formula, symmetry, system, method, remark, result
YScCu, I4mm, "neutral antisite Y on the Sc sublattice, pure-element reservoirs, 27-atom supercell", PET-OMat-S (machine-learned potential), -, formation energy E_f 0.07 eV
CsLiPbSe2, C2/m, -, PET-OMAD-S+D3(BJ) (machine-learned potential), -, cell volume per atom 31.0 Å^3/atom
AuSnSb2, Cmmm, "(100) surface, 5.9 Å film", hybrid DFT (HSE06), -, computed band gap 0.00 eV
HfPdSi, P21/m, "Ga-on-Si substitution (next to 4 Hf and 5 Pd), site fraction 1/12", DFT (r2SCAN), -, cell length a 6.587 angstrom; lattice parameter b 3.898 angstrom; unit-cell edge length c 11.29 angstrom; mean dopant–neighbour distance over the 9 closest atoms 2.656 angstrom; relative change in volume per atom 0.392 %
K3InBr4, I4/mmm, -, DFT (PBEsol), -, stiffness matrix element C13 5.64 GPa; stiffness matrix element C33 39.06 GPa; stiffness matrix element C44 4.16 GPa; VRH Poisson's ratio 0.303; aggregate compressional wave velocity VP 2.869 km/s; shear sound speed (polycrystalline) 1.524 km/s
Zr4VN4, I4/m, "(101) face, t_film = 7.6 Å", rev-vdW-DF2, -, work function 3.44 eV
In2HfSiO7, Cm, -, DFT (r2SCAN), -, θD from elastic constants 388.9 K
In5GaAl3As9, P1, two widely spaced dopants, DFT (PBEsol), -, pair interaction energy E_int (negative values indicate attraction) -0.020 eV
Ca2CrTaO6, C2/m, "neutral vacant Cr site, supercell of 40 atoms", r²SCAN+rVV10, not the ground state, total spin moment per cell 6 Bohr magnetons; largest atomic spin magnetic moment 2.027 Bohr magnetons
Ti9NbZn2, P4/mmm, -, HISS, -, electronic DOS in a window of about ±0.4 eV centered on the Fermi energy 0.771 states/eV per atom
TaNbCo4Al2, P4/mmm, -, MACE-MPA-0 (machine-learned potential), -, cell volume per atom 12.9 Å^3/atom
Y5SnTe4, I4/m, "neutral vacant Y site (next to 2 Sn and 4 Te), supercell of 30 atoms", WC, -, electronic DOS in a window of about ±0.4 eV centered on the Fermi energy 0.403 states/eV per atom
Ba3Hf2O7, I4/mmm, "Lu substituting for Hf, 1 in 4", hybrid DFT (HSE06), doubtful, total spin moment per cell 1 Bohr magnetons
ordered Mg0.5Hg0.25Zn0.25Se, I-42m, "Cu-on-Mg substitution, site fraction 1/8", hybrid DFT (HSE06), -, computed largest spacing between adjacent energy levels near the Fermi level 1.525 eV; computed E_LUMO − E_HOMO 0.000 eV; total spin moment per cell 1 Bohr magnetons; largest atomic spin magnetic moment 0.269 Bohr magnetons
Zr3PtN, Cmcm, "neutral vacant N site, supercell of 30 atoms", hybrid DFT (HSE06), -, electronic DOS in a window of about ±0.4 eV centered on the Fermi energy 0.438 states/eV per atom
WMnNi2, I4/mmm, "(100) face, t_film = 3.5 Å", DFT (r2SCAN), doubtful: it includes the strain energy of another functional's geometry, surface energy γ 2.43 J/m²
Fe2CoSi, I4/mmm, -, DFT (r2SCAN), doubtful, cell volume per atom 11.2 Å^3/atom
WMn2Si, Fm-3m, "(110) surface, 6.1 Å film", HISS, -, total magnetic moment per atom 0.88 μB per atom
Mo2PtC, P-3m1, "(10-10) face, t_film = 10.0 Å", DFT (PBEsol), -, work function 4.27 eV
Ta2W4Mo, R-3m, "neutral vacant W site (next to 3 Mo, 4 Ta and 7 W), supercell of 28 atoms", DFT (r2SCAN), -, average outward movement of the atoms coordinating the defect site -0.027 angstrom; maximum atomic displacement in the host lattice 0.084 angstrom
BaLa2Se3, P-3m1, "(10-10) face, t_film = 15.0 Å", HSE12, doubtful: it includes the strain energy of another functional's geometry, surface energy γ 1.06 J/m²
ScMnRuSi2, I-4m2, "(100) surface, 3.9 Å film", DFT (PBEsol), -, surface energy γ 2.19 J/m²
Au5Cu, Amm2, "(010) surface, 5.7 Å film", DFT (PBEsol), -, work function 5.24 eV
SbTeSe, C2/m, -, DFT (r2SCAN), -, cell volume per atom 31.9 Å^3/atom
RuPtAl2, P4/mmm, "neutral Al vacancy, 32-atom cell", r²SCAN+SOC, -, electronic DOS in a window of about ±0.4 eV centered on the Fermi energy 0.183 states/eV per atom
Ba3ZnN2O, P4/mmm, "(110) face, t_film = 11.5 Å", HISS, -, electron affinity χ 1.32 eV
FeIrRhPd, P4mm, "neutral vacant Fe site, pure-element reservoirs, 32-atom supercell", DFT (PBEsol), -, formation energy E_f 1.72 eV
CdHg2Te3, Pmm2, "I-on-Te substitution (site 2 of 4), site fraction 1/12", r²SCAN+D4, doubtful, energy of substitution 0.08 eV
ZnAl4GeN6, Cm, -, hybrid DFT (HSE06), -, computed largest spacing between adjacent energy levels near the Fermi level 4.309 eV; computed E_LUMO − E_HOMO 4.309 eV
MgAu6Ge, P4/mmm, -, r²SCAN+SOC, -, electronic DOS in a window of about ±0.4 eV centered on the Fermi energy 0.355 states/eV per atom
RbHgBr3, C2/m, "(110) face, t_film = 8.3 Å", rSCAN, doubtful: it includes the strain energy of another functional's geometry, surface energy γ 0.09 J/m²
RbPbTlBr6, P312, "(11-20) face, t_film = 3.8 Å", DFT (PBEsol), -, surface energy γ 0.11 J/m²